DFT results

r2SCAN meta-GGA predicts that LiBe4BN4 in R-3m has a bulk modulus K of 151 GPa.

r2SCAN+rVV10 gives Ca2TeBr2 in P-3m1 a ΔHf of -2.1 eV/atom.

r2SCAN+rVV10 gives BiCd2Mn2InTe4 in Imm2 a volume per atom of 34 Å^3/atom.

r2SCAN meta-GGA predicts that Al3OF7 in Cmcm has a bulk modulus K of 95 GPa.

r2SCAN+rVV10 gives TiP in P63/mmc a magnetic moment of 0.0 μ_B/atom.

r2SCAN meta-GGA gives B22C7 in P1 a crystallographic density Dx of 2.62 g/cm^3, an energy relative to competing phases of 38 meV atom⁻¹ and an atomization energy per atom of 6.62 eV/atom.

r2SCAN meta-GGA predicts that Zr2TaSe in P4/nmm has a bulk modulus K of 57 GPa.

r2SCAN+rVV10 gives YRhOsS5 in C2/m a ΔHf of -1.1 eV/atom.

HSE06 hybrid DFT gives Co3O2F4 in P42/mnm a calculated minimum vertical gap between the valence and conduction bands of 2.24 eV.

r2SCAN+rVV10 gives Mg3WP4 in P-3 a magnetic moment of 0.0 μ_B/atom.

r2SCAN+rVV10 predicts that WMn2Fe2Ge in Amm2 has a ΔHf of 0.0 eV/atom.

r2SCAN meta-GGA gives Nb5N4 in P31m a magnetic moment of 0.0 μ_B/atom.

r2SCAN meta-GGA predicts that Ti3Si in Pm-3n has a ΔHf of -0.5 eV/atom.

r2SCAN meta-GGA predicts that Be2GeON2 in C2 has a crystallographic density Dx of 4.42 g/cm^3, an energy relative to competing phases of 49 meV atom⁻¹ and an atomization energy per atom of 5.44 eV/atom.

r2SCAN+U+rVV10 gives CrSn2O6 in P21/c a crystallographic density Dx of 6.40 g/cm^3, an energy relative to competing phases of 50 meV atom⁻¹ and a N(EF) of 0.08 per eV per atom.

r2SCAN meta-GGA predicts that ScClF6 in Cmcm has a magnetic moment of 0.0 μ_B/atom.

r2SCAN+U gives MnInO2(BO3) in Pnna a magnetic moment of 0.4 μ_B/atom.

HSE06+D3 gives Au2O3Se3S in P1 a volume per atom of 19 Å^3/atom.

r2SCAN+rVV10 gives SiP2N4S in P-3 a volume per atom of 13 Å^3/atom.

r2SCAN meta-GGA gives NiPd11Tl4H3 in Pmmm a magnetic moment of 0.0 μ_B/atom.

r2SCAN meta-GGA predicts that Sc6Fe16Si7 in I4/mmm has a volume per atom of 14 Å^3/atom.

r2SCAN+U predicts that a (11-20) slab of rhombohedral perovskite LaCuO3 has a surface energy of 1.2 J/m².

r2SCAN meta-GGA predicts that La2Zn2BN3 in Cmcm has a ΔHf of -1.1 eV/atom.

r2SCAN meta-GGA predicts that NiAl3SiN5 in P2221 has a largest local moment of 1.42 Bohr magnetons, a net magnetization of 0.00 T and an energy change from FM to the most stable non-FM ordering of -68 meV per magnetic atom.